{"formula": "Ca4NiSe5", "sg": "R-3m", "xc": "PBEsol", "remark": "doubtful", "mh* (harmonic average over directions) [m0]": 0.698}
{"formula": "orthorhombic CrNi₃As₂", "sg": "Ibam", "case": "fixed CrPd₃As₂ cell", "xc": "r²SCAN+rVV10", "net magnetic moment μ [Bohr magnetons per atom]": 0.7}
{"formula": "trigonal Ga₃AlTeSe₃", "sg": "P3m1", "case": "at 1 GPa", "xc": "r²SCAN+D3(BJ)", "mh* (harmonic average over directions) [m0]": 0.308}
{"formula": "cubic LaP", "sg": "Fm3̄m", "case": "fixed AmP cell", "xc": "MS-B86bl", "calculated energy gap [eV]": 0.0}